Calculated properties

r²SCAN gives an interstitial B atom (B_i) in NdNi6Ge4 in P-6m2, hexagonal (remark: 4f moments left out) a binding energy of one added B atom of -1.41 eV, a volume that one added B atom takes up of 9.0 Å³ and a change of the cell's net moment with one B atom added of 0.00 μB.
r²SCAN predicts that an interstitial B atom (B_i) in Zr4InN2 in Cmcm, orthorhombic has a binding energy of one added B atom of -1.78 eV, a volume that one added B atom takes up of 9.0 Å³ and a change of the cell's net moment with one B atom added of 0.00 μB.
r²SCAN predicts that an interstitial B atom (B_i) in Fe15Ir in Pm-3m, cubic has a binding energy of one added B atom of -0.64 eV, a volume that one added B atom takes up of 11.0 Å³ and a change of the cell's net moment with one B atom added of -1.19 μB.
r²SCAN gives an interstitial B atom (B_i) in LaNi4Si in Cmmm, orthorhombic a binding energy of one added B atom of -0.91 eV, a volume that one added B atom takes up of 16.7 Å³ and a change of the cell's net moment with one B atom added of 0.00 μB.
r²SCAN predicts that an interstitial B atom (B_i) in antifluorite Mg2Ge in Fm-3m, cubic (remark: may include the filling of a band) has a binding energy of one added B atom of -3.60 eV.
r²SCAN gives an interstitial B atom (B_i) in Pd2Te in Pnma, orthorhombic a binding energy of one added B atom of -0.96 eV, a volume that one added B atom takes up of 10.9 Å³ and a change of the cell's net moment with one B atom added of 0.00 μB.
r²SCAN predicts that an interstitial B atom (B_i) in YTaPt6 in P4/mmm, tetragonal has a binding energy of one added B atom of -1.41 eV, a volume that one added B atom takes up of 13.9 Å³ and a change of the cell's net moment with one B atom added of 0.00 μB.
r²SCAN gives an interstitial B atom (B_i) in Fe2Pt in I41/amd, tetragonal a binding energy of one added B atom of -0.62 eV, a volume that one added B atom takes up of 3.6 Å³ and a change of the cell's net moment with one B atom added of -2.09 μB.
r2SCAN+rVV10 predicts that interstitial B in Nb2Te3 in C2/m has a binding energy of one added B atom of -1.26 eV, a volume that one added B atom takes up of 47.4 Å³ and a change of the cell's net moment with one B atom added of 0.00 μB.
r²SCAN predicts that an interstitial B atom (B_i) in Sc8C3N in R-3m, rhombohedral has a binding energy of one added B atom of -0.08 eV, a volume that one added B atom takes up of 6.7 Å³ and a change of the cell's net moment with one B atom added of 0.00 μB.
r²SCAN predicts that interstitial B in HfTi2C3 in Immm has a binding energy of one added B atom of -1.65 eV, a volume that one added B atom takes up of 6.3 Å³ and a change of the cell's net moment with one B atom added of 0.00 μB.
r²SCAN gives an interstitial B atom (B_i) in YTa3N6 in P21/m, monoclinic (remark: may include the filling of a band) a binding energy of one added B atom of 0.53 eV.